(0001)-oriented wurtzite Al0.67Sc0.33N between shorted (110)-oriented tungsten electrodes (8 cation planes thick, ordered alloy with zigzag chains of the rarer cation, bcc W strained to fit the film, abrupt single-domain model, polarized from bottom to top, with one N moved from the film's outermost layer into the electrode at the bottom interface, one per 83 Å², neutral cell, planes counted from the interface that the polarization points away from) was studied in r²SCAN+rVV10 (remark: not checked against measurements), where its local density of states at the Fermi energy in cation plane 7 equals 0.0091 per eV per cation and its local density of states at the Fermi energy in cation plane 8 equals 0.044 per eV per cation.

FE KNbO3 (tetragonal, P4mm, (001) orientation) contacted on both sides by VN(001) electrodes shorted together (16 cation planes thick, ending in NbO2 below and KO above, rock-salt VN strained to fit the film, started as one domain, polarized toward the top interface, polarity named as it started, planes counted from the interface that the polarization points away from) was studied in r²SCAN+rVV10 (remark: not checked against measurements; the film split into two opposed domains, so its polarization and field are only means), where its local density of states at the Fermi energy in cation plane 7 equals 0.91 per eV per cation, its local density of states at the Fermi energy in cation plane 8 equals 0.013 per eV per cation, its local density of states at the Fermi energy in cation plane 9 equals 1.0 per eV per cation, its local density of states at the Fermi energy in cation plane 10 equals 0.011 per eV per cation, its local density of states at the Fermi energy in cation plane 11 equals 0.73 per eV per cation and its local density of states at the Fermi energy in cation plane 12 equals 0.0082 per eV per cation.

(0001)-oriented wurtzite Zn0.67Mg0.33O between shorted (111)-oriented gold electrodes (thickness 8 cation layers, zigzag-chain ordering of the minority cation, fcc-Au strained to the film's in-plane lattice, single domain, abrupt interfaces, P pointing from the first layer to the last) was studied in r²SCAN+rVV10 (remark: not checked against measurements; an electrode reconstructed), where its local density of states at the Fermi energy in cation plane 7 equals 0.0024 per eV per cation and its local density of states at the Fermi energy in cation plane 8 equals 0.021 per eV per cation.

Within r²SCAN+rVV10, a shorted capacitor of wurtzite Al0.67Sc0.33N (0001) between Ru(0001) electrodes (8 cation planes thick, ordered alloy with zigzag chains of the rarer cation, hcp Ru strained to fit the film, abrupt single-domain model, with 1/3 N added for each outermost cation at its top interface, polarized toward the top interface, planes counted from the interface that the polarization points away from) (remark: not checked against measurements) is found to have a local density of states at the Fermi energy in cation plane 7 of 0.0045 per eV per cation and a local density of states at the Fermi energy in cation plane 8 of 0.034 per eV per cation.

a short-circuited Ir(001)/PbTiO3(001)/Ir(001) capacitor with a tetragonal P4mm film (16 cation planes thick, ending in TiO2 below and PbO above, fcc Ir strained to fit the film, abrupt single-domain model, polarized away from the top interface, planes counted from the interface that the polarization points away from) was studied in r²SCAN+rVV10 (remark: not checked against measurements), where its local density of states at the Fermi energy in cation plane 7 equals 7.9e-05 per eV per cation, its local density of states at the Fermi energy in cation plane 8 equals 0.00060 per eV per cation, its local density of states at the Fermi energy in cation plane 9 equals 0.00052 per eV per cation, its local density of states at the Fermi energy in cation plane 10 equals 0.047 per eV per cation, its local density of states at the Fermi energy in cation plane 11 equals 0.0026 per eV per cation and its local density of states at the Fermi energy in cation plane 12 equals 0.31 per eV per cation.

Within r²SCAN+rVV10, (0001)-oriented wurtzite Al0.67Sc0.33N between shorted (111)-oriented platinum electrodes (8 cation planes thick, ordered alloy with zigzag chains of the rarer cation, fcc Pt strained to fit the film, abrupt single-domain model, with 1 N removed and 1 O added for each outermost cation at its top interface, polarized away from the top interface, planes counted from the interface that the polarization points away from) (remark: not checked against measurements) is found to have a local density of states at the Fermi energy in cation plane 7 of 0.012 per eV per cation and a local density of states at the Fermi energy in cation plane 8 of 0.021 per eV per cation.

a wurtzite-type Al0.86Sc0.14N(0001) capacitor with N-terminated VN(111) electrodes at zero bias (VN in the rock-salt structure constrained to the film's in-plane cell, ordered alloy 8 cationic layers thick with minority cations along zigzag chains, one domain, sharp interfaces, polarization directed away from the electrode next to the first layer) was studied in r²SCAN+rVV10 (remark: not checked against measurements; an electrode reconstructed), where its local density of states at the Fermi energy in cation plane 7 equals 0.0020 per eV per cation and its local density of states at the Fermi energy in cation plane 8 equals 0.010 per eV per cation.

Within r²SCAN+rVV10, a shorted capacitor of polar (Pca21) Hf0.5Zr0.5O2 (001) between O-ended RuO2(100) electrodes (8 cation planes thick, ordered alloy, rutile RuO2 strained to fit the film, abrupt single-domain model, polarization counted from cubic fluorite, with 1/2 O removed and 1/2 N added for each outermost cation at its top interface, polarized away from the top interface, planes counted from the interface that the polarization points away from) (remark: not checked against measurements; an electrode reconstructed) is found to have a local density of states at the Fermi energy in cation plane 7 of 0.0023 per eV per cation and a local density of states at the Fermi energy in cation plane 8 of 0.046 per eV per cation.